Calculated properties

* Zr₂SiGeO₈ (I4̄m2): PBEsol atomic volume 11.3 Å³ per atom